Computed values

HSE06 hybrid DFT predicts that B on C's site next to interstitial H in 4H-SiC in P63mc (4H polytype, charge -1, spin 1/2, on the quasi-cubic site of C, about Cs symmetry, nucleus: H with 1 B at 1.31 Å and 2 Si at 1.68 to 1.70 Å, part of the defect and with the most spin) (remark: this charge is never the stable one) has a principal ¹H hyperfine value (smallest in size) of 156 MHz, a principal ¹H hyperfine value (middle in size) of 159 MHz and a principal ¹H hyperfine value (largest in size) of 178 MHz.